Computed values

formula & case & functional & remark & interaction energy at a separation of 0.7 Å [eV] & interaction energy at a separation of 0.8 Å [eV] & interaction energy at a separation of 0.9 Å [eV] & interaction energy at a separation of 1 Å [eV] & interaction energy at a separation of 1.1 Å [eV] & interaction energy at a separation of 1.2 Å [eV] \\
\hline
Ca + Xe system (two neutral atoms in free space) & lowest-energy state found, with respect to the isolated atoms & scalar-relativistic CCSD(T) & not checked against measurements & 640.6 & 415.5 & 283.4 & 198.5 & 139.5 & 98.24 \\